- a-SiO2 slab with 4.1 surface OH per nm², reaction O-[C5H13O2Si]* + MoO2Cl2 → O-MoOCl2(O[C5H13O2Si])* at a full inhibitor layer of trimethoxy(propyl)silane (bound by Si(nPr)(OMe)3 + H* → SiC5H13O2* + CH4O; 2.8 per nm²), less one molecule per cell,, 1.45 nm² surface unit cell, gas-phase pressure of 10 Pa: transition-state theory on rev-vdW-DF2//r2SCAN+rVV10 (remark: not checked against measurements; from a constrained structure, not a true saddle; one patch of a glass that a learned potential made; the slab has a lower form; the true top may be higher; with estimated vibrations) log10(k/s⁻¹) from the adsorbed state at 400 °C 2.2
- a-Ta2O5 slab with 4.7 surface OH per nm², reaction C5H13O2Si* + H2O → C5H14O3Si + H* at a full inhibitor layer of trimethoxy(propyl)silane (bound by Si(nPr)(OMe)3 + H* → SiC5H13O2* + CH4O; 1.6 per nm²), 1.27 nm² surface unit cell, gas-phase pressure of 10 Pa: transition-state theory on ωB97M-V//r2SCAN+rVV10 (remark: r2SCAN+rVV10 missed its lab check on layers' densities and losses; one patch of a glass that a learned potential made; other bonds change too; the slab has a lower form; with estimated vibrations) log10(k/s⁻¹) from the adsorbed state at 250 °C -11.4
- clean (0001) surface of ruthenium, reaction [C6H17N2Si]* + HfCp(NMe2)3 → NMe2* + [C6H17N2Si]Hf(C5H5)(NMe2)2* (HfCp(NMe2)3 = (cyclopentadienyl)tris(dimethylamido)hafnium) at a full inhibitor layer of bis(dimethylamino)dimethylsilane (bound by SiMe2(NMe2)2 → SiC6H17N2* + ½ H2; 1.9 per nm²), 1.57 nm² surface unit cell, gas-phase pressure of 10 Pa: transition-state theory on rev-vdW-DF2//r2SCAN+rVV10 (remark: not checked against measurements; a structure isn't fully relaxed; from a constrained structure, not a true saddle; with estimated vibrations) log10(k/s⁻¹) from the adsorbed state at 250 °C -23.1
- amorphous Si2N2O with 1.7 NH2, 3.4 OH and 3.4 NH per nm², reaction N-H* + B2H6 → N-B2H5* + H2, 1.18 nm² cell, gas at 10 Pa: transition-state theory on optB88-vdW//r2SCAN+rVV10 (remark: r2SCAN+rVV10 missed its lab check on sticking probabilities; a lower path may exist; its edge-sharing tetrahedra may be unusually reactive; one patch of a glass that a learned potential made; other bonds change too; the slab has a lower form; with estimated vibrations) log10(k/s⁻¹) from the adsorbed state at 250 °C 0.1
- wurtzite-type CoO(0001) surface with a bridging OH coverage of 5.7 nm⁻² (model of the native oxide of Co), reaction O-H* + Ru(tmm)(CO)3 → O-Ru(CO)3(tmm·H)* (Ru(tmm)(CO)3 = tricarbonyl(trimethylenemethane)ruthenium) at a full inhibitor layer of acetylacetone (enol) (bound by Hacac + OH* → C5H7O2* + H2O; 2.8 per nm²), less one molecule per cell,, 1.40 nm² surface unit cell, gas-phase pressure of 10 Pa: transition-state theory on HSE06-D3(BJ)//r2SCAN+rVV10 (remark: not checked against measurements; from a constrained structure, not a true saddle; the true top may be higher; with estimated vibrations) log10(k/s⁻¹) from the adsorbed state at 250 °C -4.1
- bare TiN(100), reaction MoCl5 → MoCl5* (between the inhibitors) at a full inhibitor layer of methanethiol (bound by MeSH → CH3S* + ½ H2; 6.2 per nm²), less one molecule per cell,, 1.78 nm² cell, gas at 10 Pa: transition-state theory on rev-vdW-DF2//r2SCAN+rVV10 (remark: not checked against measurements; from a constrained structure, not a true saddle; its electronic state is in doubt; the adsorbed precursor is ionized, so this holds only at about one per cell; the top may be a constrained point on the way into the layer; with estimated vibrations) log10(k/s⁻¹) from the adsorbed state at 400 °C 10.6
- clean (110) surface of molybdenum, reaction Ru(tmm)(CO)3 → C7H5O3Ru* + H* (by C-H scission; Ru(tmm)(CO)3 = tricarbonyl(trimethylenemethane)ruthenium) at a full inhibitor layer of bis(dimethylamino)dimethylsilane (bound by SiMe2(NMe2)2 → SiC6H17N2* + ½ H2; 2.0 per nm²), 1.54 nm² surface unit cell, gas-phase pressure of 10 Pa: transition-state theory on optB88-vdW//r2SCAN+rVV10 (remark: not checked against measurements; an unconfirmed saddle; the inhibitors move aside, over an unknown barrier; with estimated vibrations) log10(k/s⁻¹) from the adsorbed state at 250 °C 11.4, decadic logarithm of the reverse reaction rate constant, k in s⁻¹, at 250 °C 9.4, log10 of the reactive sticking probability at 250 °C -1.5
- clean (110) surface of tungsten, reaction AlMe2(OiPr) → AlC4H10O* + CH3* (AlMe2(OiPr) = isopropoxodimethylaluminium) at a full inhibitor layer of acetylacetone (enol) (bound by Hacac → C5H7O2* + ½ H2; 2.7 per nm²), 1.48 nm² surface unit cell, gas-phase pressure of 10 Pa: transition-state theory on rev-vdW-DF2//r2SCAN+rVV10 (remark: not checked against measurements; from a constrained structure, not a true saddle; with estimated vibrations) log10(k/s⁻¹) from the adsorbed state at 250 °C -7.0
- a-WO3 surface (4.1 OH nm⁻²) representing the native oxide of tungsten, reaction RuCp2 → C10H9Ru* + H* (by C-H scission; RuCp2 = bis(cyclopentadienyl)ruthenium), 1.46 nm² surface unit cell, gas-phase pressure of 10 Pa: transition-state theory on rev-vdW-DF2//r2SCAN+rVV10 (remark: this method missed its lab check on sticking probabilities; one patch of a glass that a learned potential made; with estimated vibrations) log10(k/s⁻¹) from the adsorbed state at 250 °C -0.9
- amorphous Si3N4 with 4.3 NH2 and 4.3 NH per nm², reaction MoO2Br2 → MoO2Br2* (in which the surface's Si-N bond parts) at a full inhibitor layer of acetylacetone (enol) (bound by Hacac + NH2* → C5H7O2* + NH3; 3.4 per nm²), less one molecule per cell,, 1.16 nm² cell, gas at 10 Pa: transition-state theory on optB88-vdW//r2SCAN+rVV10 (remark: not checked against measurements; an unconfirmed saddle; its edge-sharing tetrahedra may be unusually reactive; one patch of a glass that a learned potential made; the slab has a lower form; with estimated vibrations) log10(k/s⁻¹) from the adsorbed state at 400 °C -1.9
- clean (111) surface of copper, reaction HfCp(NMe2)3 → Hf(C5H5)(NMe2)2* + NMe2* (HfCp(NMe2)3 = (cyclopentadienyl)tris(dimethylamido)hafnium) at a full inhibitor layer of 1,2,4-triazole (bound by triazole → C2H2N3* + ½ H2; 5.4 per nm²), 1.48 nm² surface unit cell, gas-phase pressure of 10 Pa: transition-state theory on rev-vdW-DF2//r2SCAN+rVV10 (remark: not checked against measurements; a lower path may exist; an unconfirmed saddle; the inhibitors move aside, over an unknown barrier; with estimated vibrations) log10(k/s⁻¹) from the adsorbed state at 250 °C -14.9
- clean (0001) surface of cobalt, reaction Ru(tmm)(CO)3 → Ru(tmm)(CO)2* + CO* (Ru(tmm)(CO)3 = tricarbonyl(trimethylenemethane)ruthenium) at a full inhibitor layer of ethanol (bound by EtOH → C2H5O* + ½ H2; 5.4 per nm²), less one molecule per cell,, 1.47 nm² surface unit cell, gas-phase pressure of 10 Pa: transition-state theory on rev-vdW-DF2//r2SCAN+rVV10 (remark: not checked against measurements; from a constrained structure, not a true saddle; the reference layer relaxed to a lower form; the top may be a constrained point on the way into the layer; with estimated vibrations) log10(k/s⁻¹) from the adsorbed state at 250 °C 0.5